[r2SCAN meta-GGA] Ta2Pd in Fmmm: NN Ta–Pd separation = 2.78 Å
[r²SCAN+U] RbCuMn2Cl7 in I-4m2: calculated E_gap = 0.0 eV